Simulation summary

PBE0-D3(BJ)/SMD//B3LYP-D4 run on the aqueous cleavage of the Si-O bond of SiF3-OSiF3 (a cluster model of SiO2) by HF2⁻, 3 further explicit waters, etchant at 1 mol/L, associative path (remark: this method missed its lab check; the change with temperature is unreliable; rough, as its top isn't a saddle; a lower path may exist) finished: base-10 logarithm of the per-bond Eyring rate in s⁻¹ at 80 °C and an etchant concentration of 1 mol L⁻¹ = 2.3
LC-ωPBE-D3(BJ)/SMD//B3LYP-D4 run on Si-Si cleavage reaction between F⁻(aq) and the SiH2(OH)-Si(OH)3 cluster model of silicon, explicit solvation by 3 further H2O, 1 mol dm⁻³ etchant, by an associative mechanism (remark: this method missed its lab check; the change with temperature is unreliable) finished: base-10 logarithm of the per-bond Eyring rate in s⁻¹ at 80 °C and an etchant concentration of 1 mol L⁻¹ = -3.6
ωB97M-V/C-PCM//B3LYP-D4 run on aqueous Zr(OH)2F-OZr(OH)3 + H2O2 reaction (Zr–O cleaved, etchant O–O bond preserved, ZrO2 cluster model), explicit solvation by 3 further H2O, 1 mol dm⁻³ etchant, mechanism in which the metal first coordinates the new ligand (remark: this method missed its lab check; the change with temperature is unreliable; a lower path may exist; the metal has fewer neighbors than in many solids, so may react far more easily than its film; the metal may hold too few waters; ωB97M-V's barriers on metals are below measured ones; forms with a further bridge, which can be much lower, were left out) finished: base-10 logarithm of the per-bond Eyring rate in s⁻¹ at 80 °C and an etchant concentration of 1 mol L⁻¹ = -5.1
PBE0-D3(BJ)/SMD//B3LYP-D4 run on cleavage of the Si–C bond in SiF3-CH3, a molecular model of low-k organosilicate glass, by aqueous HF + H3O⁺, 3 extra explicit H2O, [preassociated etchant] = 1 M, associative mechanism (remark: this method missed its lab check; the change with temperature is unreliable) finished: lg(k/s⁻¹) per bond from Eyring theory at 80 °C and c(preassociated etchant) = 1 mol/L = -11.2
PBE0-D3(BJ)/SMD//B3LYP-D4 run on aqueous cleavage of the Si-H bond of Si(SiH3)(PH2)(OH)-H (a cluster model of silicon with phosphorus) by HF2⁻, explicit solvation by 3 further H2O, 1 mol dm⁻³ etchant, by an associative mechanism (remark: this method missed its lab check; the change with temperature is unreliable) finished: base-10 logarithm of the per-bond Eyring rate in s⁻¹ at 80 °C and an etchant concentration of 1 mol L⁻¹ = 3.0
r²SCAN-D4/SMD//B3LYP-D4 run on reaction in which peracetic acid oxidizes the Si–Sn bond of the SiGeSn model cluster SiH3–SnH3 in water, one-step oxidation, [etchant] = 1 M, 3 extra explicit H2O (remark: this method missed its lab check; the change with temperature is unreliable) finished: base-10 logarithm of the per-bond Eyring rate in s⁻¹ at 80 °C and an etchant concentration of 1 mol L⁻¹ = 1.1
LC-ωPBE-D3(BJ)/SMD//B3LYP-D4 run on F⁻-assisted aqueous reaction SiF3-N(SiH3)2 + H2O (Si–N cleavage, silicon nitride cluster model), explicit solvation by 3 further H2O, 1 mol dm⁻³ etchant, by an associative mechanism (remark: this method missed its lab check; the change with temperature is unreliable; ωB97M-V's Si-N barriers are far below those from measured etch rates) finished: base-10 logarithm of the per-bond Eyring rate in s⁻¹ at 80 °C and an etchant concentration of 1 mol L⁻¹ = 2.4
ωB97M-V/C-PCM//B3LYP-D4 run on Si–O bond cleavage in SiF3-OSi(OH)2F (a cluster model of SiO2) by F⁻ in aqueous solution, explicit solvation by 3 further H2O, 1 mol dm⁻³ etchant, by an associative mechanism (remark: this method missed its lab check; the change with temperature is unreliable) finished: base-10 logarithm of the per-bond Eyring rate in s⁻¹ at 80 °C and an etchant concentration of 1 mol L⁻¹ = 5.0
PBE0-D3(BJ)/SMD//B3LYP-D4 run on wet-chemical oxidation of silicon by an aqueous HF/H2O2 mixture as modeled at the Si-Si bond of the Si(SiH3)F2-SiH3 cluster, multi-step oxidation pathway, 3 extra explicit waters, 1 mol L⁻¹ pre-associated etchant (remark: this method missed its lab check; the change with temperature is unreliable) finished: lg(k/s⁻¹) per bond from Eyring theory at 80 °C and c(preassociated etchant) = 1 mol/L = 3.1
r²SCAN-D4/SMD//B3LYP-D4 run on aqueous cleavage of the Si-N bond of Si(NH2)2-NH in the ring Si(NH2)2NH(SiH2NH)2 (a cluster model of silicon nitride) by F⁻, explicit solvation by 3 further H2O, 1 mol dm⁻³ etchant, by an associative mechanism (remark: this method missed its lab check; the change with temperature is unreliable; ωB97M-V's Si-N barriers are far below those from measured etch rates) finished: base-10 logarithm of the per-bond Eyring rate in s⁻¹ at 80 °C and an etchant concentration of 1 mol L⁻¹ = 0.7
PBE0-D3(BJ)/SMD//B3LYP-D4 run on aqueous oxidation of the Si-Si bond of SiF2-Si on an edge of a ten-atom cage cut from silicon and capped with H, as on a (100) face (a cluster model of silicon) by peracetic acid, 3 extra explicit H2O, [etchant] = 1 M, multistep oxidation pathway (remark: this method missed its lab check; the change with temperature is unreliable) finished: base-10 logarithm of the per-bond Eyring rate in s⁻¹ at 80 °C and an etchant concentration of 1 mol L⁻¹ = 4.4
LC-ωPBE-D3(BJ)/SMD//B3LYP-D4 run on aqueous-phase Si–O bond cleavage by H2O, aided by H3PO4, in the SiO_xN_y model cluster Si(NHSiH3)(OSiH3)(OH)-OSiH3, explicit solvation by 3 further H2O, 1 mol dm⁻³ etchant, by an associative mechanism (remark: this method missed its lab check; the change with temperature is unreliable) finished: base-10 logarithm of the per-bond Eyring rate in s⁻¹ at 80 °C and an etchant concentration of 1 mol L⁻¹ = -0.3, base-10 logarithm of the per-bond Eyring rate in s⁻¹ at 160 °C and an etchant concentration of 1 mol L⁻¹ = 0.1
PBE0-D3(BJ)/SMD//B3LYP-D4 run on reaction in which H3PO4 in water splits the Si–N bond of Si(OH)-NH at one vertex of a Si4(NH)6 cage mimicking silicon nitride (all other vertices bearing H), explicit solvation by 3 further H2O, 1 mol dm⁻³ etchant, by an associative mechanism (remark: this method missed its lab check; the change with temperature is unreliable; ωB97M-V's Si-N barriers are far below those from measured etch rates) finished: base-10 logarithm of the per-bond Eyring rate in s⁻¹ at 80 °C and an etchant concentration of 1 mol L⁻¹ = 9.7, base-10 logarithm of the per-bond Eyring rate in s⁻¹ at 160 °C and an etchant concentration of 1 mol L⁻¹ = 10.2
r²SCAN-D4/SMD//B3LYP-D4 run on aqueous oxidation of the Si-Si bond of SiH(OH)-SiH2 in the ring SiH(OH)(SiH2)3 (a cluster model of amorphous silicon) by HO2⁻, 3 extra explicit H2O, [etchant] = 1 M, multistep oxidation pathway (remark: this method missed its lab check; the change with temperature is unreliable) finished: base-10 logarithm of the per-bond Eyring rate in s⁻¹ at 80 °C and an etchant concentration of 1 mol L⁻¹ = 8.8
PBE0-D3(BJ)/SMD//B3LYP-D4 run on aqueous cleavage of the Si-H bond of SiH-H on an edge of a ten-atom cage cut from silicon and capped with H, as on a (100) face (a cluster model of silicon) by HF2⁻, explicit solvation by 3 further H2O, 1 mol dm⁻³ etchant, by an associative mechanism (remark: this method missed its lab check; the change with temperature is unreliable; a structure keeps a stray imaginary mode; the vibrations don't confirm a saddle; B3LYP-D4 and ωB97M-V disagree, so the saddle may be misplaced) finished: base-10 logarithm of the per-bond Eyring rate in s⁻¹ at 80 °C and an etchant concentration of 1 mol L⁻¹ = -5.0
ωB97M-V/C-PCM//B3LYP-D4 run on the aqueous cleavage of the Si-O bond of Si(OH)2F-OSi(OH)3 (a cluster model of SiO2) by OH⁻, no further explicit waters, etchant at 1 mol/L, associative path (remark: this method missed its lab check; the change with temperature is unreliable; with so few waters the separated reactants lie too high, so the etchant seems too reactive) finished: base-10 logarithm of the per-bond Eyring rate in s⁻¹ at 80 °C and an etchant concentration of 1 mol L⁻¹ = 7.2